Computed values

formula	space group	system	observed	theory	remark	result
fcc Pt	-	-	longitudinal speed of sound 4.08 km/s (ultrasonic), transverse speed of sound 1730 m/s (293 K), Debye temperature 225 K (average value)	SevenNet-0 (machine-learned potential)	-	polycrystalline longitudinal elastic wave velocity vl 3.907 km s⁻¹; transverse acoustic velocity vT in polycrystalline form 1.512 km s⁻¹; θD from the mean sound velocity 203.7 K
FePd3Cu3Al	P-4m2	Ga-for-Cu substitution (next to 4 Al, 4 Cu and 4 Pd), 8.33% Ga substitution	-	DFT (PBEsol)	-	DOS near EF (about ±0.4 eV) 0.632 states/eV per atom; spin polarization near the Fermi level -54.17 %; net magnetic moment of the simulation cell (spin only) 13.86 μ_B; maximum spin magnetic moment on a single atom 3.072 μ_B
Zn3SSe2	P3m1	neutral S vacancy defect, 24-atom simulation cell	-	DFT (PBE)	-	mean outward displacement of first-shell atoms from the defect site -0.158 Å; maximum host-atom displacement 0.711 Å
fcc Al(110) surface	-	8.5 Å slab	work function 4.06 eV (fcc, (110) face)	r2SCAN meta-GGA	-	work function Φ 3.89 eV
MoReS2Te2	Imm2	As substituting for Te (next to 1 Mo and 2 Re), 1 in 8	-	DFT (PBEsol)	-	DOS near EF (about ±0.4 eV) 0.375 states/eV per atom
Sb2SSeTe	R3m	2D sheet, 2-layer stack	-	HSE06@PBE	doubtful	CBM depth below vacuum 4.28 eV
FeCoPd(100) surface	I4mm	5.8 Å slab	-	PET-OMat-S (machine-learned potential)	-	surface energy per unit area 1.77 J m⁻²
Li4H8O4Br3Cl	Pm	-	-	DFT (PBEsol)	-	ΔHf -1.38 eV per atom